First-principles data

Within r²SCAN, AlP (space group F-43m) doped with 3.8×10²⁰ cm⁻³ C occupying 1.56% of the P sublattice (periodic dopants in the neutral charge state, lattice vectors of the r2SCAN-relaxed undoped host, spin-orbit effects omitted) (remark: not checked against measurements) is found to have a number of free holes per dopant of 1.
Within LAK on r²SCAN+rVV10 geometries, 2H-WSe2 (P63/mmc) with a substitutional Zr_W density of 6.7×10²⁰ cm⁻³ (4.17% of the W sublattice) (bulk layered compound, periodic impurities in the neutral charge state, lattice vectors from r2SCAN+rVV10 before doping, SOC off) (remark: not checked against measurements; one dopant per cell can't show mixed charge states) is found to have a number of free holes per dopant of 2.
GaP (space group F-43m) doped with 7.7×10²⁰ cm⁻³ Si occupying 3.12% of the P sublattice (periodic dopants in the neutral charge state, lattice vectors of the r2SCAN-relaxed undoped host, spin-orbit effects omitted) was studied in LAK on r²SCAN geometries (remark: not checked against measurements), where its number of free holes per dopant equals 1.
Within r²SCAN, ZnTe (F-43m) with As on 3.12% of the Te sites (5.6×10²⁰ cm⁻³) (periodic array of neutral dopants, at the undoped r2SCAN+rVV10 lattice, no spin-orbit coupling) (remark: not checked against measurements) is found to have a number of free holes per dopant of 1.
Within TASK on r²SCAN geometries, InSb (space group F-43m) doped with 4.5×10²⁰ cm⁻³ Ge occupying 3.12% of the Sb sublattice (periodic dopant array, charge state q = 0, cell fixed to the undoped r2SCAN+rVV10 lattice, no SOC) (remark: not checked against measurements) is found to have a number of free holes per dopant of 1.
Within HSE06 on r²SCAN geometries, BP (space group F-43m) doped with 6.7×10²⁰ cm⁻³ Ge occupying 1.56% of the P sublattice (periodic dopants in the neutral charge state, lattice vectors of the r2SCAN-relaxed undoped host, spin-orbit effects omitted) (remark: not checked against measurements) is found to have a number of free holes per dopant of 1 and a calculated band gap of the undoped host of 1.964 eV.
the Fd-3m germanium host with magnesium impurities at 3.12% occupancy of the Ge site (1.4×10²¹ cm⁻³) (neutral dopants in a periodic supercell, undoped r2SCAN lattice parameters, without SOC, CBM taken at L) was studied in LAK on r²SCAN geometries (remark: not checked against measurements), where its number of free holes per dopant equals 2.